Computed values

* monoclinic Co2Cu3Ni2 (space group #12): BEEF-vdW total magnetic moment per atom 0.6 μB per atom
* rhombohedral CsErS2 (space group #166), (11-20) surface plane, 8.1 Å thick film: GGA-PBEsol total magnetic moment per atom 0.8 μB per atom
* monoclinic Br4Cl4LiMn2Na3 (space group #6): LDA total magnetic moment per atom 0.7 μB per atom
* monoclinic PdTe4V (space group #8), 2D sheet, number of layers: 2: HSE06+D3(BJ) total magnetic moment per atom 0.2 μB per atom
* tetragonal Ir8MnRe (space group #83): LAK total magnetic moment per atom 0.4 μB per atom
* tetragonal GaMnNi2 (space group #139): r²SCAN total magnetic moment per atom 1.1 μB per atom; vs lab value: GaMnNi2 (L21, Fm-3m): saturation moment per atom 1.04 μB (spontaneous magnetisation at 4.2 or 5 K)
* orthorhombic MoO4Zr (space group #65), (100) surface plane, 13.4 Å thick film: HSE total magnetic moment per atom 0.3 μB per atom
* tetragonal Co4Ir5 (space group #139): HSE (remark: not the ground state; doubtful: the cells may be in different spin or electronic states, so their differences needn't come from the stated change) total magnetic moment per atom 1.3 μB per atom
* monoclinic Mn2S4Ti (space group #12), (110) surface plane, 9.4 Å thick film: HSE total magnetic moment per atom 1.3 μB per atom
* monoclinic Mn2S6Sn (space group #12): PBEsol+SOC total magnetic moment per atom 0.7 μB per atom
* orthorhombic La3Mn2N5 (space group #71), (100) surface plane, 5.4 Å thick film: HSE (remark: not the ground state) total magnetic moment per atom 0.5 μB per atom
* Cl6Cs2MnTl, thin (110)-oriented layer, thickness ≈ 8 Å, indices referred to the ordered cell, Br substituted for the outermost Cl: HSE total magnetic moment per atom 0.4 μB per atom
* orthorhombic Co5Ta (space group #65), (100) surface plane, 7.1 Å thick film: GGA-PBEsol total magnetic moment per atom 0.9 μB per atom
* trigonal Ba2CaFe2O9Ru (space group #164): GGA-PBEsol total magnetic moment per atom 0.7 μB per atom
* Cr3W, thin (110)-oriented layer, ~8 Å thick, outermost Cr replaced by Fe: GGA-PBEsol total magnetic moment per atom 0.8 μB per atom